MoOF4* → MoF4* + O* on Mo(110) precovered with 7.1 CH3/nm², supercell area of 1.12 nm²
functional: harmonic transition-state theory on optB88-vdW//rev-vdW-DF2
remark: the same calculation in rev-vdW-DF2 missed its lab check on clean surfaces' barriers; the layer rearranges into a higher form than its reference, and a lower one may exist; any barrier to entering the layer is left out; may be too fast, as any rise to the separated fragments isn't counted
log10 of the reactive sticking probability at 300 °C, assuming no blocking by the layer: 0.0

HCOOH* → COOH* + H* on Ru(10-15) with 2.2 trimethylenemethane units per nm² preadsorbed, 1.35 nm² cell, tmm: trimethylenemethane
functional: harmonic transition-state theory on RPBE//rev-vdW-DF2
remark: the layer has a lower arrangement that the search missed; the barrier may be too high, as the path starts above the reactants' lowest state; counts from the reactant's rearranged layer; the top may be too high, as its layer is in a higher form than the reactant's; the search may have missed a lower arrangement of the layer; any barrier to entering the layer is left out
log10 of the reactive sticking probability at 300 °C, assuming no blocking by the layer: -4.5

(CH3)2NNH2* → CH3N(CH2)NH2* + H* on Ir(111) at an hfac precoverage of 1.9 nm⁻², 1.61 nm² cell, hfac: hexafluoroacetylacetonate
functional: harmonic transition-state theory on optB88-vdW//rev-vdW-DF2
remark: the same calculation in rev-vdW-DF2 missed its lab check on clean surfaces' barriers; any barrier to entering the layer is left out; may be too fast, as any rise to the separated fragments isn't counted
log10 of the reactive sticking probability at 300 °C, assuming no blocking by the layer: 0.0

reaction Rh(cod)(Cp)* → Rh(Cp)* + cod* on Rh(111) precovered with 7.6 O per nm², 1.57 nm² cell, cod: 1,5-cyclooctadiene
functional: harmonic transition-state theory on rev-vdW-DF2
remark: this method missed its lab check on clean surfaces' barriers; the layer has a lower arrangement that the search missed; the saddle has no imaginary mode on a rigid slab; the search may have missed a lower arrangement of the layer; DFT didn't follow the whole path; may be too fast, as any rise to the separated fragments isn't counted
log10 of the reactive sticking probability at 300 °C, assuming no blocking by the layer: -11.4